| formula | space group | functional | remark | average volume per atom [Å^3/atom] |
|---|---|---|---|---|
| HfZr2S5Se | P3m1 | DFT-LDA | - | 21.3 |
| Mg3Zn2Te5 | I-4m2 | r2SCAN meta-GGA | - | 31.7 |
| ScTaO₄ | Cmc2₁ | HSE06 hybrid DFT | - | 12.7 |
| Mg₂Ge₂PBi₂As | C2 | MACE-MPA-0+D3(BJ) (machine-learned potential) | doubtful: it relaxed to a cell whose proportions differ from the given one's by over 8% | 27.2 |